Ba2ZnSn3 (Fmmm) was studied in r2SCAN, where its ⟨ε2^inter⟩ (800–2500 nm) equals 15.

Within r2SCAN, Zn₉HfMg₂ (R3̄m) is found to have a ⟨ε2^inter⟩ (800–2500 nm) of 46.